Calculated properties

Calculations on BaSr2TaN3 [Amm2] with LAK (remark: doubtful: it includes the strain energy of another functional's geometry) yield a formation energy per atom of -1.0 eV atom⁻¹.
Calculations on Ga3ZnY3Ge2 [P-62m] with DFT (PBEsol) yield a formation energy per atom of -0.7 eV atom⁻¹.
With vdW-DF2, we obtain for ordered Ta0.375Nb0.625Co [Cm] (remark: doubtful: it includes the strain energy of another functional's geometry) a formation energy per atom of -0.2 eV atom⁻¹.
Calculations on In2SSeTe [Cm] with r²SCAN+D3(BJ) (remark: doubtful: it includes the strain energy of another functional's geometry) yield a formation energy per atom of -0.5 eV atom⁻¹.